Computed values

With r2SCAN, we obtain for a complex of Hf at the La position and Hf at the La position (Hf_La–Hf_La) in hexagonal La2O3 (P-3m1) (charge 0, on the O site with 4 La at 2.37 to 2.45 Å) an O Bader charge averaged over 2 atoms located 3.8 Å from the center of the defect of -1.42 e, a net atomic charge from Bader analysis for one O atom 4.0 Å from the center of the defect of -1.42 e, a net atomic charge from Bader analysis for one La atom 4.0 Å from the center of the defect of 2.10 e, a net atomic charge from Bader analysis for one O atom 4.3 Å from the center of the defect of -1.42 e, a net atomic charge from Bader analysis for one La atom 5.7 Å from the center of the defect of 2.08 e and a net atomic charge from Bader analysis for one La atom 5.8 Å from the center of the defect of 2.08 e.
With r2SCAN, we obtain for S on O's site next to a vacancy of O in monoclinic HfO2 (P21/c) (charge -2, on the O site with 3 Hf at 2.04 to 2.14 Å, atom: O with 4 Hf at 2.02 to 2.37 Å and 1 S at 2.54 Å, 2.5 Å from the defect) a ground-state Bader charge of O of -1.33 e and a shift in the QTAIM atomic charge of O from its value in the defect-free crystal of 0.02 e.